Computed values

the reactant complex of the gas-phase abstraction TaF5 + CH3 → TaF4 + CH3F, doublet by PW6B95-D3(BJ)//ωB97X-D3(BJ) (remark: not checked against measurements; strong spin-orbit coupling is left out) => relative enthalpy ΔH at 298 K (isolated reactants taken as zero) -27.4 kJ/mol
a-Al2O3 slab with 7.2 surface OH per nm², inhibitor layer of butylphosphonic acid (bound by BuPO3H2 + OH* → PC4H10O3* + H2O), slab cell with a surface area of 1.11 nm² by ωB97M-V//r²SCAN+rVV10 (remark: r2SCAN+rVV10 missed its lab check on layers' densities and losses; one patch of a glass that a learned potential made; the slab has a lower form) => reaction energy per additional molecule on increasing the coverage from 0 to 0.9 nm⁻² -1.86 eV, reaction energy per additional molecule on increasing the coverage from 0.9 to 1.8 nm⁻² -1.54 eV, reaction energy per additional molecule on increasing the coverage from 1.8 to 2.7 nm⁻² -1.39 eV, reaction energy per additional molecule on increasing the coverage from 2.7 to 3.6 nm⁻² -0.87 eV, reaction energy per additional molecule on increasing the coverage from 3.6 to 4.5 nm⁻² -0.75 eV, reaction energy per additional molecule on increasing the coverage from 4.5 to 5.4 nm⁻² -1.50 eV
C5H8NO2⁻ in aqueous solution, singlet; ligand, in any protonation state: L-prolinate by ωB97M-V/SMD//B3LYP-D4 with no outer waters => HOMO energy -8.525 eV, lowest unoccupied molecular orbital (LUMO) energy (state may be diffuse) 1.207 eV, ΔG_solv (implicit solvent) -295.2 kJ/mol, dipole moment (origin at the center of mass) 11.22 D
h-BN on monolayer MoS2, model's 126 B atoms bonded to three N in the h-BN in a stack by PBEsol on HSE06+D3(BJ) geometries (remark: atoms' shifts narrowly missed their lab check; one small model of the interface) => mean initial-state B 1s binding-energy shift (relative to the mean line inside the h-BN) 0.00 eV, lowest initial-state B 1s binding-energy shift (relative to the mean line inside the h-BN) -0.02 eV, highest initial-state B 1s binding-energy shift (relative to the mean line inside the h-BN) 0.02 eV